Computed values

Q: What does DFT-PBEsol give for the (111) surface of L12 InPt₃ (d_slab = 11.5 Å)?
A: The surface formation energy is 1.5 J m-2.

Task: estimate the vdW-DF2 result for the (100) surface of Fe8Pt [I4/mmm] (12.8 Å film) (remark: doubtful: it includes the strain energy of another functional's geometry).
Answer: surface formation energy 1.8 J m-2

Q: What does r2SCAN+D4 give for the (110) surface of SrCaZnAs₂ (strontium calcium zinc arsenide) [Cmc2₁, no. 36] (d_slab = 8.2 Å)?
A: The surface formation energy is 1.1 J m-2.

Q: What does PET-MAD-S 1.6 (machine-learned potential) give for the (100) surface of HfPt₂Si₂ (hafnium platinum silicide) [I4/mmm, no. 139] (d_slab = 5.9 Å)?
A: The surface formation energy is 1.5 J m-2.

Q: What does PET-OMAD-S (machine-learned potential) give for the (001) surface of Pd₅Se₄ (palladium selenide) [P2₁/c, no. 14] (d_slab = 10.8 Å)?
A: The surface formation energy is 0.7 J m-2.

Q: What does PET-OMat-S (machine-learned potential) give for the (010) surface of Sc₂MnNiO₆ (scandium manganese nickel oxide) [P2₁/c, no. 14] (d_slab = 5.3 Å) (remark: not the ground state)?
A: The surface formation energy is 1.4 J m-2.

Task: estimate the DFT-PBEsol result for the (010) surface of magnesium cyanamide [Pnma, no. 62] (d_slab = 8.1 Å).
Answer: surface formation energy 0.8 J m-2

Task: estimate the DFT-r2SCAN result for the (100) surface of Hf₂RuAu₆ intermetallic [C2/m, no. 12] (d_slab = 12.0 Å).
Answer: surface formation energy 1.3 J m-2

Task: estimate the DFT-r2SCAN result for the (110) surface of Ti3TaCoAl5 [P4mm] (4.0 Å film).
Answer: surface formation energy 1.8 J m-2

Q: What does HSE12s give for the (001) surface of BaCuSe2 [P4/nmm] (9.4 Å film) (remark: doubtful: it includes the strain energy of another functional's geometry)?
A: The surface formation energy is 0.3 J m-2.

Q: What does EAM (force field) give for the (110) surface of CoPd₃ intermetallic [P4/mmm, no. 123] (d_slab = 3.8 Å)?
A: The surface formation energy is 1.8 J m-2.

Q: What does optPBE-vdW give for the (101̄0) surface of LaCoZn intermetallic [P6̄2m, no. 189] (d_slab = 12.1 Å) (remark: doubtful: it includes the strain energy of another functional's geometry)?
A: The surface formation energy is 1.3 J m-2.

Q: What does HSE12s give for the (101̄0) surface of Ti₂NiAl₃ intermetallic [P6₃/mmc, no. 194] (d_slab = 13.2 Å) (remark: doubtful: it includes the strain energy of another functional's geometry)?
A: The surface formation energy is 1.8 J m-2.

Q: What does DFT-r2SCAN give for the (001) surface of TiNiAl2 [Cmcm] (12.5 Å film)?
A: The surface formation energy is 2.3 J m-2.

Task: estimate the DFT (LDA) result for the (110) surface of Sc₃In₂Te₆ (scandium indium telluride) [C2/m, no. 12] (d_slab = 11.9 Å) (remark: doubtful: it includes the strain energy of another functional's geometry).
Answer: surface formation energy 0.5 J m-2

Task: estimate the r2SCAN+D3(BJ)-ATM result for the (110) surface of SrCuGe (strontium copper germanide) [I4₁md, no. 109] (d_slab = 12.1 Å).
Answer: surface formation energy 1.0 J m-2